According to r2SCAN meta-GGA, monoclinic Al3 Au3 S5 Se1 (Cm) has a Debye temperature derived from elastic moduli of 272.2 K.

According to r²SCAN+rVV10, tetrataenite (NiFe) has an electronic DOS in a window of about ±0.4 eV centered on the Fermi energy of 0.628 states/eV per atom, a spin polarization around the Fermi energy of -57.06 % and a highest spin moment of any atom of 2.956 μ_B. Measurements on Fe0.5Ni0.5 (alloy, Fm-3m) find an ordered moment of 2.6 μB (for Fe, neutron diffraction and magnetometry).

According to r²SCAN+SOC, rubidium substituting for barium in hexagonal Ba1 Cu2 Pt3 (P6/mmm) (1 out of 6) (remark: doubtful) has an energy of substitution of 2.64 eV.

According to MACE-MPA-0 (machine-learned potential), tetragonal Ge2 Ni4 Pd1 Pt3 Ti2 (I4mm) has a highest zone-center phonon frequency of the computed cell of 266.3 cm-1.

According to DFT (PBEsol), nickel substituting for chromium (next to 2 Cr and 6 V) in orthorhombic Cr3 Mn2 V3 (Pmmm) (1 out of 12) has an electronic DOS in a window of about ±0.4 eV centered on the Fermi energy of 0.718 states/eV per atom.

At the HSE06 hybrid DFT level, the (100) surface of orthorhombic BeSiN2 (Pna21) (7.5 Å film) shows a calculated band-gap energy of 3.84 eV.

According to HISS+SOC, tetragonal Al1 Sb1 (P42/mnm) has a calculated min. direct gap of 1.544 eV. In the lab, Al1 Sb1 (zincblende, F-43m) shows a smallest direct gap of 2.3 eV (295 K, critical point E0, electroreflectance).

According to r2SCAN meta-GGA, Ag2SiSSe2 (Cmc21) has a hole eff. mass (directional harmonic avg.) of 0.917 m0.